DFT results

WC run on ordered ZnS₀.₂₅Se₀.₇₅ (Cm) (remark: doubtful: it includes the strain energy of another functional's geometry) finished: E_form = -0.70 eV per atom
LDA run on Fe-Rh compound FeRh₄ (I4/m) (remark: not the ground state; doubtful: it includes the strain energy of another functional's geometry) finished: E_form = 0.04 eV per atom
MS-PBEl run on Ti-Ta-Re compound TiTaRe₂ (Pmmm) finished: E_form = -0.27 eV per atom
vdW-DF2 run on Lu-Rh-Ni compound Lu₃RhNi₂ (P4/mmm) finished: E_form = -0.70 eV per atom
r2SCAN+D3(BJ)+SOC run on Sc-Zr-Cu-Ga compound ScZrCu₂Ga₂ (P6̄m2) finished: E_form = -0.54 eV per atom
SOGGA11 run on LaNNi₂P (Cmcm) finished: E_form = -0.88 eV per atom
vdW-DF2 run on Hg₃PbS₂Te₂ (R3m) finished: E_form = -0.05 eV per atom
r2SCAN run on ordered Sr₀.₂₅Ca₀.₇₅Ge (Cm) finished: E_form = -0.74 eV per atom
HSE06 run on Ti-W-Pt-Cu compound TiWPtCu (Pmmm) (remark: doubtful: it includes the strain energy of another functional's geometry) finished: E_form = -0.19 eV per atom
PET-OMat-S (machine-learned potential) run on Cu-Nb-Al compound CuNbAl₂ (P4/mmm) finished: E_form = -0.35 eV per atom
optB88-vdW run on TaTiVN₃ (tantalum titanium vanadium nitride) (P6̄) (remark: doubtful: it includes the strain energy of another functional's geometry) finished: E_form = -1.34 eV per atom
HSE06 run on HfZrS3Te (P3m1) (remark: doubtful: it includes the strain energy of another functional's geometry) finished: E_form = -1.56 eV per atom
PET-OMat-S (machine-learned potential) run on ordered Sr₀.₅Ca₀.₅SnS₂ (P2/m) finished: E_form = -1.24 eV per atom
GAM run on Ti-V-Pt compound Ti₂V₂Pt (I4/mmm) finished: E_form = -0.35 eV per atom
PBEsol run on W3In (Pm-3n) finished: E_form = 0.37 eV per atom
LDA run on B₂BaO₆Sn (R3̄) (remark: doubtful: it includes the strain energy of another functional's geometry) finished: E_form = -2.76 eV per atom
r2SCAN-L run on TiW3N4 (P-6m2) finished: E_form = -0.65 eV per atom
r2SCAN+SOC run on Hf-Ti-Zn compound HfTiZn (P4/nmm) finished: E_form = -0.19 eV per atom
r2SCAN-L run on Cd₃S₂Te (P3m1) finished: E_form = -0.66 eV per atom
BEEF-vdW run on Hf-Pt-Ga compound HfPtGa (P6₃/mmc) finished: E_form = -0.82 eV per atom
HSE06 run on C₄SiTa₂Ti (P3m1) finished: E_form = -0.09 eV per atom
LDA run on GeS₄Se₄Sn₂Ti (P1) finished: E_form = -0.55 eV per atom
r2SCAN+D3(BJ) run on Ag₂BGaSSe₃ (P1) finished: E_form = -0.38 eV per atom
HSE06 run on Mg₃GaC (magnesium gallium carbide) (Pm3̄m) finished: E_form = 0.17 eV per atom
PBEsol run on H₂LaO₂Y (P4̄m2), 1 + 1 superlattice finished: E_form = -2.31 eV per atom
LDA run on BrCl₅CsLiTe (P1) finished: E_form = -1.37 eV per atom
PBEsol run on SnP₃ (tin triphosphide) (Pmm2) finished: E_form = 0.05 eV per atom
N12 run on NbW₂Si₆ (niobium tungsten silicide) (C222) finished: E_form = -0.64 eV per atom
optB86b-vdW run on RbCsAg3AuP2 (Cm) finished: E_form = -0.20 eV per atom
SCAN+rVV10 run on B₂CdGeO₆ (R3̄) finished: E_form = -2.23 eV per atom
SevenNet-l3i5 (machine-learned potential) run on Ti-Fe-Zn compound Ti₃Fe₂Zn (P4/mmm) finished: E_form = -0.41 eV per atom
PET-OMat-S (machine-learned potential) run on CaCdGe (calcium cadmium germanide) (P4/nmm) finished: E_form = -0.44 eV per atom